rev-vdW-DF2//r2SCAN+rVV10 predicts that the reaction H(g) → H(surface) on H-passivated Si(110) slab, one H per top Si atom, with 3.2 H per square nanometre adsorbed on it (in-plane supercell area: 1.25 nm2) (remark: r2SCAN+rVV10 missed its lab check on metals; a rebuilt layer, which a real surface needn't reach) has an average ΔE of reaction over the coverage range from zero to the present coverage of -2.33 eV.
PW6B95-D3(BJ)//ωB97X-D3(BJ) predicts that the gas-phase ligand exchange MoO2F2 + Zn(C2H5)2 → MoO2(C2H5)F + Zn(C2H5)F (remark: not checked against measurements) has a ΔH of reaction at 298 K of -5.0 kJ mol⁻¹.
ωB97M-V/SMD//B3LYP-D4 predicts that the second transition state in the aqueous cleavage of the B-F bond of [B(OH)2F-F]⁻ by water (3 further explicit waters, in pure water, dissociative path; at this point: B-O forms) has a charge of the central B in Knizia's intrinsic atomic orbital scheme of 0.99 e, an IAO partial charge of the leaving fluorine atom of -0.71 e and a B-O WBO (bond being formed) of 0.29.
r2SCAN+rVV10 predicts that the reaction C5H7O2* + H2 → Hacac + H* at a full inhibitor layer of acetylacetone (enol) (bound by Hacac + OH* → C5H7O2* + H2O; 3.1 per nm²) on amorphous Ta2O5 with 4.7 OH per 100 Å² of surface (1.27 nm² periodic slab model) (remark: one patch of a glass that a learned potential made; the slab has a lower form) has a bond distance of the new H-Ta bond in the final state of 1.84 Å.
r2SCAN+rVV10 gives the etch step (*Ge)GeCl3 + Cl2(g) → *GeCl + GeCl4(g) (Cl2 breaking the last Ge-Ge back bond; once the site has reacted with 2 Cl2) on germanium (100)-(2×1) with a single chlorine on each dimer atom (in-plane supercell area: 1.28 nm2) (remark: includes the strain of a crowded layer) a zero-point correction to ΔE_r, non-interacting reactants to non-interacting products of 0.03 eV.
HISS predicts that a regular Si-Si bond with added F near the interface of Si4O5N2 on Si(001) (Si side of interface 1, d = 1.0 Å) (remark: one site in one model; the defect moves or rebonds away from this site; the same calculation in HSE06 missed its lab check) has a +1/0 trap level above the silicon valence band edge of 1.24 eV and a 0/-1 trap level above the silicon valence band edge of 1.40 eV.
DFT-r2SCAN gives Nb migration by the vacancy mechanism in fcc Ir (Fm-3m) (path: the lowest for long-range travel, on Ir's site, paired with a vacancy of Ir) (remark: a rival form or path lies close; the same calculation in PBEsol missed its lab check) a pressure derivative of the migration barrier, dE_m/dP of 3.5 Å^3, a rate of change of the diffusion barrier with equibiaxial tensile strain in the (111) plane, lowest value over orientations of -176 meV/%, a dE_m/dε for in-plane biaxial strain, (111) plane (ε > 0 in tension, max. over orientations) of -68 meV/%, a lower limit over orientations of the slope of hopping barrier versus tensile strain, uniaxial loading along [100] of -204 meV/% and a highest change in migration barrier per unit tensile strain over all orientations, uniaxial stress along [100] of 76 meV/%.
DFT-r2SCAN predicts that a Zn atom (bonded to 4 O; 3.16 Å from the defect) at interstitial H (charge -1; as a hydroxyl; nearest metals Ga at 2.6 Å, Ga at 2.6 Å, Zn at 3.1 Å, Zn at 3.1 Å and Zn at 3.2 Å) in amorphous InGaZnO4 (cooled at 3 K/ps) (remark: not checked against measurements; a learned potential made the glass; metals trap two of the electrons, and in HSE06 such forms are almost never as stable as charge +1; includes a lasting rearrangement of the glass; without the cell's charged background, about 0.2 eV higher per unit of positive charge; with the core hole its sign may differ) has a ΔE_B(Zn 1s, initial state) with respect to the pristine-film Zn average of 0.08 eV and a ΔE_B(Zn 1s, initial state) with respect to the same site in the defect-free cell of 0.22 eV.
HSE06 on r2SCAN geometries predicts that an O atom (bonded to 1 In and 4 Zn; 3.93 Å from the defect) at an O vacancy (charge 0; the missing O was bonded to 1 In and 3 Zn; nearest metals Zn at 1.8 Å, Zn at 1.8 Å, Zn at 1.8 Å, In at 2.2 Å and Zn at 3.1 Å) in amorphous InZnO_x (In/Zn = 1/3) (remark: such values missed their lab check; a learned potential made the glass; includes a lasting rearrangement of the glass) has a ¹⁷O NMR quadrupolar coupling parameter C_Q of 1.76 MHz.
ωB97M-V//ωB97X-D3(BJ) predicts that the precursor complex in the gas-phase ligand metathesis of MoO2F2 with BH3 giving MoH(O)2F and BH2F (spin multiplicity 1) (remark: not checked against measurements) has a 298 K enthalpy referenced to the isolated reactants of -78.4 kJ mol⁻¹.
harmonic transition-state theory on optB88-vdW//rev-vdW-DF2 gives CH3C(CH)CH(ads) → CH3CCH(ads) + CH(ads) on mixed-terminated (Al/Ir) IrAl(110) (remark: the same calculation in rev-vdW-DF2 missed its lab check on barriers) a log₁₀ of the forward rate constant k_f (s⁻¹) at 200 °C of -2.0, a log₁₀ of the forward rate constant k_f (s⁻¹) at 300 °C of 0.4, a log₁₀ of the forward rate constant k_f (s⁻¹) at 400 °C of 2.1 and a lg(k_rev/s⁻¹) at 300 °C, site-normalised, unit coverages of 1.9.
r2SCAN ΔSCF predicts that an added Nb atom (bonded to 5 O at 2.02 to 2.15 Å and 1 Mo at 3.13 Å; 2.1 Å into the amorphous Al2O3 from the electrode's outer plane) at Nb on Al's site (2.1 Å into the amorphous Al2O3 from the electrode's outer plane) in a stack of amorphous Al2O3 capacitor with Mo(110) electrodes and 6.2 excess O atoms per nm² (remark: atoms' shifts narrowly missed their lab check; one small model of the interface; the stack has a lower, rebuilt form; a final state screened by an electron from the metal, up to 1 eV under the poorly screened one; the oxide's binding energies are probably too high) has a Nb 3d core-level shift relative to the free NbF5 molecule (solid BE from E_F, molecular BE from E_vac) of -12.87 eV.
transition-state theory on r2SCAN-D4//PBE0-D3(BJ) gives the gas-phase reaction SeEt2 → SeHEt + C2H4 (remark: not checked against measurements) a log10(k∞/s⁻¹) at 200 °C of -11.6, a log10(k∞/s⁻¹) at 300 °C of -7.1 and a log10(k∞/s⁻¹) at 400 °C of -3.9.
DFT-r2SCAN predicts that the C_O–H_i center in bixbyite In2O3 (Ia-3, cubic) (charge +1, C1 symmetry, local vibrational mode: the highest of 6, mainly a stretch of C-H) (remark: the neighbours' giving way would lower it by roughly 1%) has a single-mode anharmonic fundamental ν_01 of 2707 cm⁻¹, a first overtone ν_02 (anharmonic) of 5276 cm⁻¹, an anharmonic fundamental wavenumber with deuterium substituted for hydrogen of 2008 cm⁻¹, a frequency ratio r = ω_H/ω_D including anharmonicity of 1.348 and a (ν_anh − ν_harm)/ν_harm of -5.0 %.
CCSD(T)//PBE0-D3(BJ) gives the gas-phase reaction ZnCl2 + HF → ZnFCl + HCl (remark: not checked against measurements; the saddle lies below the separated products; the barrier from the reactants' complex may be much higher) a ΔH^‡ at 298 K for one step, referenced to isolated reactants of 32.2 kJ mol⁻¹.
r2SCAN+rVV10 predicts that hydroxylated α-Al2O3(0001) (15.3 nm⁻² bridging OH) with 2.9 nm⁻² adsorbed HCl (in-plane supercell area: 1.37 nm2) has a mean Bader charge (added H bonded to 1 Cl and 1 O) of 0.57 e, a mean H-O bond length (added H bonded to 1 Cl and 1 O) of 1.129 Å and a mean H-Cl bond length (added H bonded to 1 Cl and 1 O) of 1.640 Å.
harmonic transition-state theory on RPBE//rev-vdW-DF2 gives the elementary step Si3H8* + * → SiH3SiH2SiH2* + H* on Mo5Si3(110) with Si termination (remark: a bond is so stretched that an adsorbate may be little more than its pieces; it probably has a faster way to split; no saddle, as the path falls straight to the products; a reactant or product has no intact minimum; further bonds break past the saddle) a lg(k_rev/s⁻¹) at 300 °C, site-normalised, unit coverages of 8.9.
DFT-r2SCAN predicts that an ordered substitutional alloy with Fe occupying 1/8 of the Al sites in AlN (P63mc, hexagonal) (wurtzite, charge-neutral Al7FeN8 supercell, space group P3m1, uniaxial tension along [0001], other stress components relaxed) (remark: not checked against measurements; earlier instabilities weren't tested) has an ideal strength in tension (first peak of the true stress vs. strain curve) of 40.9 GPa, an engineering tensile strain at peak stress of 15 % and a Δσ_ideal/σ_ideal(pure host) of -4.4 %.
ωB97M-V/SMD//B3LYP-D4 gives the second intermediate in the aqueous cleavage of the Si-O bond of SiF2-O in the ring SiF2O(SiH2O) (a cluster model of strained SiO2) by water (3 further explicit waters, in pure water, associative path; at this point: adduct) a Wiberg bond index of the Si–O bond to the leaving group of 0.66, a charge of the central Si in Knizia's intrinsic atomic orbital scheme of 1.96 e and an IAO partial charge of the leaving oxygen atom of -1.05 e.
DFT-r2SCAN predicts that LiTaO3 (R3c, rhombohedral) (LiNbO3-type phase, stretched in the [0001] direction under uniaxial stress conditions) has a minimum eigenvalue of the acoustic tensor at 10% tensile strain of 30.6 GPa and a minimum eigenvalue of the acoustic tensor at 12.5% tensile strain of 9.0 GPa.
r2SCAN+rVV10 on rescaled rev-vdW-DF2 geometries gives H* on Ru(10-10) (H areal density 1.4 nm⁻², minimum-energy site) (remark: the same calculation in rev-vdW-DF2 missed its lab check on pure metals) an E_ad of H with μ_H = ½ E(H2) (gas-phase molecule, E_ad < 0 exothermic) of -0.65 eV.
r2SCAN-D4//ωB97X-D3(BJ) gives dissociative electron capture by GeBr yielding Ge⁻ + Br in the gas phase (remark: not checked against measurements) a thermodynamic threshold energy at 0 K of 2.22 eV.
r2SCAN+rVV10 gives a substrate-free HfO2 film 8 cation layers thick, cut parallel to the (011) plane of the monoclinic P21/c crystal (H2O coverage of 2 per 37 Å² on each side) (remark: not checked against measurements) an in-plane surface stress τ in the direction of the 5.09 Å cell vector (positive in tension) of -1.42 N/m, a surface stress component perpendicular to the 5.09 Å axis (positive in tension) of 0.04 N/m and a magnitude of the surface shear stress along the 5.09 Å cell edge of 0.79 N/m.
DFT (LDA) predicts that 6-layer MoS2 with AbA BcB CaC AbA BcB CaC stacking (registry given bottom first, anions in caps) (remark: not checked against measurements) has a ⟨φ⟩_2 − ⟨φ⟩_1 (layer averages of the electrostatic potential at the atoms, numbered from the lowest layer) of -68.8 mV, a ⟨φ⟩_3 − ⟨φ⟩_2 (layer averages of the electrostatic potential at the atoms, numbered from the lowest layer) of -83.4 mV, a ⟨φ⟩_4 − ⟨φ⟩_3 (layer averages of the electrostatic potential at the atoms, numbered from the lowest layer) of -83.2 mV, a ⟨φ⟩_5 − ⟨φ⟩_4 (layer averages of the electrostatic potential at the atoms, numbered from the lowest layer) of -83.3 mV and a ⟨φ⟩_6 − ⟨φ⟩_5 (layer averages of the electrostatic potential at the atoms, numbered from the lowest layer) of -96.8 mV.
DFT-r2SCAN gives a Ga atom (neighbours O at 1.79, 1.81, 1.88 and 1.98 Å; nearest metal Ga at 2.90 Å; 2.81 Å from the defect) at interstitial H (charge +1; as a hydroxyl; nearest metals Zn at 2.4 Å, Zn at 2.5 Å, In at 2.6 Å, Ga at 2.6 Å and In at 2.7 Å) in amorphous In-Ga-Zn oxide (In:Ga:Zn = 1:3:2) (remark: not checked against measurements; a learned potential made the glass; without the cell's charged background, about 0.2 eV higher per unit of positive charge; with the core hole its sign may differ) a ΔE_B(Ga 1s, initial state) with respect to the pristine-film Ga average of 0.26 eV and a ΔE_B(Ga 1s, initial state) with respect to the same site in the defect-free cell of 0.51 eV.
PBE0-D3(BJ)/SMD//B3LYP-D4 with 12 explicit outer waters predicts that the binding of the H2PO4⁻ anion to [Cu(H2O)6]²⁺ yielding [Cu(H2PO4)(H2O)4]⁺ + 2 H2O in water (ligand, in any protonation state: phosphate) (remark: the same calculation in ωB97M-V/SMD missed its lab check; the method's mean absolute error on like measurements is 2.2 log units) has a log10 K_assoc at T = 25 °C of 1.4.
ωB97M-V//r2SCAN+rVV10 gives the reaction N-H* + Hf(MeCp)2Me(OMe) → N-Hf(MeCp)2Me* + MeOH (Hf(MeCp)2Me(OMe) = methoxo(methyl)bis(methylcyclopentadienyl)hafnium) at a full inhibitor layer of acetylacetone (enol) (bound by Hacac + NH2* → C5H7O2* + NH3; 3.4 per nm²), less one molecule per cell, on amorphous Si3N4, surface groups: 4.3 NH2/nm² + 4.3 NH/nm² (1.16 nm² periodic slab model) (remark: not checked against measurements; a higher saddle may lie on the way; a spectator ligand has slipped on or left its metal; its edge-sharing tetrahedra may be unusually reactive; one patch of a glass that a learned potential made; the slab has a lower form) an apparent activation energy relative to the separated reactants of 2.26 eV, an energy barrier with respect to the adsorbed state of 3.35 eV and a ΔE_TS, inhibited minus uninhibited surface, each at its best site of 2.43 eV.
r2SCAN+rVV10 gives the reaction Si-O + H2O → Si-OH + H-O of one molecule with one Si-O bond in normal-density SiO2 continuous random network generated by bond switching (TS, one representative site with initial d(Si–O) = 1.6 Å and ∠Si–O–Si = 156°, attacked Si neighbors 4 O, leaving O neighbors 2 Si) (remark: the glass is a bond-switching model) a Bader atomic charge Q of the attacked silicon centre of 3.25 e, a net atomic charge of the leaving O from Bader analysis of -1.52 e, a Bader charge on the O atom of the molecule of -1.39 e and a Bader charge q(H) of the transferred atom of 0.66 e.
DFT-PBEsol predicts that Gd-doped wurtzite GaN with Gd on 8.33% of cation sites ((0001) film, 0% epitaxial strain, one Ga44Gd4N48 SQS supercell) (remark: not checked against measurements) has a piezoelectric coupling coefficient k_t^2 of 3.0 %.
DFT-HSE06 predicts that near-interface oxygen vacancy in a-SiO2/a-InGaZnO4 (layer: amorphous InGaZnO4, distance from interface 2: 3.1 Å, bonded atoms: 1 Ga + 1 In + 1 Zn) (remark: one site in one model; a metastable level; the glass itself may hold the carrier; not converged with the cell's size; a lower structure may be missing; this method missed its lab check; includes rebonding) has a vertical transition level relative to the a-InGaZnO4 valence band maximum, q = +1 → +2 of 1.02 eV, an E_relax after vertical transition (+1 → +2) of 1.42 eV and a ΔQ between the relaxed geometries of charge states +2 and +1 of 8.9 amu^½ Å.
HSE06 on r2SCAN geometries gives an O atom (bonded to 2 In, 1 Ga and 1 Zn; 2.79 Å from the defect) at interstitial H (charge -1; as H on metal; nearest metals Ga at 1.6 Å, In at 2.5 Å, Zn at 3.3 Å, Zn at 3.3 Å and In at 3.3 Å) in amorphous In-Ga-Zn oxide (In:Ga:Zn = 2:2:1) (remark: such values missed their lab check; a learned potential made the glass; usually not the lowest form at this charge) a ¹⁷O NMR quadrupolar coupling parameter C_Q of 3.34 MHz.
rev-vdW-DF2 predicts that Si* + Nb(CH3)3Cl2* → SiCl* + Nb(CH3)3Cl* on Si-terminated NbSi2(10-12) (remark: the saddle has no imaginary mode on a rigid slab) has a length of the breaking Nb-Cl bond in the transition state of 2.61 Å, a forming Cl-Si bond distance at the TS of 2.50 Å, a q_ads(TS), net Bader charge of -1.14 e and a ZPE correction to the forward barrier of -0.01 eV.